Relaxed structures from a DFT study of Pt on In's site in InP (F-43m)

They can include metastable forms and reference structures, such as a clean host or a free molecule. Learned potentials proposed many of the starting structures, and made any amorphous part.

A periodic cell (In107P108Pt, net moment 3 μB), relaxed in HSE06:
216
Lattice="0 0 17.7201 0 17.7203 0 -17.7203 0 0" pbc="T T T"
In -11.812 0.001 0
In -5.909 0.002 0
In 0 0.001 -0.001
In -14.755 2.967 -0.001
In -8.86 2.957 0
In -2.967 2.968 -0.001
In -11.778 5.944 0
In -0.001 5.91 0
In -14.765 8.861 0
Pt -8.856 8.857 0.004
In -2.956 8.861 0
In -11.774 11.776 -0.001
In -5.943 11.779 0
In 0 11.813 0
In -14.753 14.754 -0.001
In -8.86 14.766 0
In -2.966 14.756 -0.001
P -10.233 7.492 1.369
P -7.491 10.234 1.369
P -16.238 1.484 1.473
P -10.337 1.479 1.476
P -4.433 1.481 1.475
P -7.387 4.438 1.473
P -1.48 4.434 1.475
P -13.269 4.453 1.471
P -16.243 7.385 1.476
P -4.437 7.388 1.473
P -13.286 10.335 1.474
P -1.478 10.338 1.476
P -16.242 13.289 1.475
P -10.334 13.287 1.474
P -4.452 13.27 1.471
P -13.288 16.243 1.475
P -7.384 16.244 1.476
P -1.483 16.239 1.473
In -5.91 2.96 2.95
In -14.761 5.911 2.95
In -8.863 5.946 2.915
In -2.959 5.911 2.95
In -11.778 8.861 2.917
In -5.945 8.865 2.915
In -8.86 11.779 2.917
In -14.766 0.002 2.95
In -8.86 0.002 2.951
In -2.956 0.001 2.95
In -11.811 2.961 2.95
In 0 2.957 2.95
In -0.001 8.861 2.951
In -14.763 11.813 2.951
In -2.96 11.812 2.95
In -11.812 14.764 2.951
In -5.91 14.762 2.95
In -0.001 14.766 2.95
P -13.288 1.481 4.427
P -7.385 1.481 4.427
P -1.477 1.478 4.428
P -16.242 4.434 4.427
P -4.432 4.433 4.428
P -10.332 4.454 4.407
P -13.269 7.389 4.408
P -7.387 7.388 4.423
P -1.48 7.386 4.426
P -16.242 10.337 4.427
P -10.334 10.335 4.424
P -4.453 10.333 4.407
P -13.29 13.291 4.429
P -7.388 13.27 4.408
P -1.48 13.289 4.427
P -16.244 16.245 4.428
P -10.336 16.243 4.427
P -4.433 16.243 4.427
In -11.811 0.002 5.905
In -5.91 0.001 5.904
In 0 0.001 5.905
In -14.766 2.956 5.905
In -8.861 2.968 5.893
In -2.955 2.956 5.905
In -11.811 5.911 5.9
In -5.91 5.911 5.9
In 0 5.911 5.904
In -14.755 8.862 5.894
In -8.86 8.861 5.903
In -2.967 8.862 5.893
In -11.812 11.813 5.902
In -5.91 11.812 5.9
In -0.001 11.812 5.905
In -14.767 14.768 5.906
In -8.861 14.756 5.894
In -2.955 14.767 5.905
P -16.243 1.479 7.382
P -10.333 1.484 7.377
P -4.432 1.478 7.383
P -13.288 4.434 7.38
P -7.385 4.434 7.38
P -1.477 4.433 7.383
P -16.238 7.388 7.377
P -10.337 7.385 7.382
P -4.433 7.386 7.38
P -13.288 10.337 7.381
P -7.384 10.338 7.382
P -1.483 10.334 7.377
P -16.244 13.289 7.383
P -10.336 13.289 7.381
P -4.433 13.289 7.38
P -13.288 16.245 7.383
P -7.387 16.239 7.377
P -1.478 16.244 7.382
In -14.766 0.001 8.86
In -8.861 0.001 8.86
In -2.955 0.002 8.859
In -11.811 2.956 8.859
In -5.91 2.957 8.859
In -0.001 2.956 8.859
In -14.766 5.911 8.859
In -8.86 5.91 8.859
In -2.956 5.911 8.859
In -11.812 8.861 8.86
In -5.909 8.861 8.859
In 0 8.862 8.86
In -14.765 11.812 8.861
In -8.86 11.813 8.86
In -2.955 11.812 8.859
In -11.811 14.766 8.861
In -5.91 14.766 8.859
In 0 14.767 8.86
P -13.288 1.478 10.337
P -7.387 1.484 10.342
P -1.478 1.479 10.337
P -16.244 4.433 10.336
P -10.336 4.434 10.338
P -4.433 4.434 10.339
P -13.288 7.386 10.339
P -7.384 7.385 10.337
P -1.483 7.388 10.342
P -16.237 10.334 10.343
P -10.337 10.338 10.337
P -4.433 10.337 10.338
P -13.287 13.288 10.34
P -7.385 13.289 10.339
P -1.477 13.289 10.337
P -16.243 16.244 10.337
P -10.333 16.238 10.343
P -4.432 16.245 10.336
In -11.811 0 11.815
In -5.91 0.002 11.815
In 0 0.001 11.814
In -14.767 2.955 11.813
In -8.861 2.967 11.826
In -2.955 2.956 11.814
In -11.812 5.91 11.817
In -5.91 5.911 11.819
In -0.001 5.911 11.815
In -14.753 8.862 11.827
In -8.86 8.861 11.815
In -2.966 8.862 11.826
In -11.81 11.811 11.821
In -5.909 11.813 11.817
In 0.001 11.812 11.815
In -14.765 14.767 11.815
In -8.861 14.754 11.827
In -2.954 14.768 11.813
P -16.244 1.478 13.292
P -10.336 1.48 13.292
P -4.433 1.481 13.293
P -13.29 4.432 13.29
P -1.48 4.434 13.293
P -7.389 4.453 13.311
P -16.242 7.386 13.292
P -10.334 7.387 13.295
P -4.452 7.39 13.311
P -13.266 10.332 13.314
P -7.386 10.335 13.294
P -1.479 10.337 13.292
P -16.24 13.288 13.293
P -10.331 13.267 13.314
P -4.431 13.291 13.29
P -13.287 16.241 13.293
P -7.385 16.243 13.292
P -1.477 16.245 13.292
In -14.765 0 14.769
In -8.86 0.001 14.768
In -2.955 0.002 14.769
In -11.812 2.959 14.768
In -5.91 2.961 14.769
In -0.001 2.956 14.769
In -14.763 5.91 14.768
In -8.86 5.944 14.802
In -2.96 5.911 14.769
In -11.775 8.862 14.805
In -5.943 8.861 14.802
In 0 8.861 14.768
In -14.76 11.811 14.77
In -8.861 11.776 14.805
In -2.958 11.813 14.768
In -11.811 14.761 14.77
In -5.909 14.764 14.768
In 0.001 14.766 14.769
P -13.288 1.48 16.244
P -7.384 1.479 16.243
P -1.483 1.484 16.247
P -16.242 4.434 16.244
P -10.334 4.437 16.246
P -4.453 4.454 16.248
P -13.286 7.387 16.246
P -1.478 7.385 16.243
P -16.243 10.338 16.243
P -4.436 10.335 16.246
P -13.266 13.267 16.249
P -7.386 13.287 16.246
P -1.479 13.289 16.244
P -16.237 16.238 16.247
P -10.337 16.244 16.243
P -4.433 16.243 16.244
P -7.491 7.492 16.347
P -10.224 10.225 16.356
In -5.945 5.946 17.716
